Computed values

Q: What does r²SCAN give for Ca3ZnGe5O14 in P321?
A: The minimum germanium–oxygen bond distance d_min is 1.71 Å, the minimum zinc–oxygen bond distance d_min is 2.09 Å and the minimum calcium–oxygen bond distance d_min is 2.30 Å.

Q: What does r²SCAN give for Sc4InC2Sb in P-6m2?
A: The minimum scandium–carbon bond distance d_min is 2.28 Å, the minimum scandium–antimony bond distance d_min is 3.10 Å and the minimum scandium–indium bond distance d_min is 3.21 Å.

Q: What does r²SCAN give for Tl2SeCl2F4 in I4/mmm, no. 139?
A: The minimum selenium–fluorine bond distance d_min is 1.93 Å, the minimum selenium–chlorine bond distance d_min is 2.45 Å and the minimum thallium–fluorine bond distance d_min is 3.19 Å.

Task: estimate the r²SCAN result for La2Co in Pnma.
Answer: minimum lanthanum–cobalt bond distance d_min 2.29 Å

Task: estimate the r²SCAN result for YMgFe in Cmcm, no. 63.
Answer: closest Fe–Fe contact distance 2.41 Å, minimum yttrium–iron bond distance d_min 2.92 Å and minimum magnesium–iron bond distance d_min 2.97 Å

Task: estimate the r²SCAN result for CoIr6B3 in P21/m.
Answer: minimum iridium–boron bond distance d_min 2.11 Å and minimum cobalt–iridium bond distance d_min 2.60 Å

Task: estimate the r2SCAN+rVV10 result for Cu6NbWTe8 in P-4m2, no. 115.
Answer: minimum copper–tellurium bond distance d_min 2.57 Å, minimum tungsten–tellurium bond distance d_min 2.62 Å and minimum niobium–tellurium bond distance d_min 2.66 Å

Q: What does r²SCAN give for Y6Pd2Ag in Immm, no. 71?
A: The closest Pd–Pd contact distance is 2.72 Å, the minimum yttrium–palladium bond distance d_min is 2.76 Å and the minimum yttrium–silver bond distance d_min is 3.07 Å.

Q: What does r2SCAN+U give for CuHgMn2O6 in C2/m?
A: The minimum manganese–oxygen bond distance d_min is 1.84 Å, the minimum copper–oxygen bond distance d_min is 1.93 Å and the minimum mercury–oxygen bond distance d_min is 2.04 Å.

Q: What does r2SCAN+U+rVV10 give for KCu2MoBr8 in P-1, no. 2?
A: The minimum copper–bromine bond distance d_min is 2.44 Å, the minimum molybdenum–bromine bond distance d_min is 2.60 Å and the minimum potassium–bromine bond distance d_min is 3.37 Å.

Task: estimate the r2SCAN+rVV10 result for Ba2Ge2Bi in P4/mbm, no. 127.
Answer: closest Ge–Ge contact distance 2.50 Å, minimum germanium–bismuth bond distance d_min 3.25 Å and minimum barium–germanium bond distance d_min 3.42 Å

Task: estimate the r2SCAN+rVV10 result for Sc2CBr2 in P-3m1, no. 164.
Answer: minimum scandium–carbon bond distance d_min 2.36 Å and minimum scandium–bromine bond distance d_min 2.72 Å